{"formula": "alpha-Al2O3", "case": "La–Y defect pair (La(Al)–Y(Al)), net charge +2, spin quantum number 1, approx. C1 local symmetry", "xc": "PBEsol on HSE06 geometries", "total spin population on the Al atoms [electrons]": -0.01, "total spin population on the La atoms [electrons]": 0.06, "total spin population on the O atoms [electrons]": 1.95, "total spin population on the Y atoms [electrons]": 0.00}
{"formula": "w-AlN", "case": "Be–Mg defect pair (Be(Al)–Mg(Al)), q = -1, S = 1/2, approximate Cs symmetry", "xc": "PBEsol on HSE06 geometries", "total spin population on the Al atoms [electrons]": 0.02, "total spin population on the Be atoms [electrons]": 0.00, "total spin population on the Mg atoms [electrons]": 0.03, "total spin population on the N atoms [electrons]": 0.95}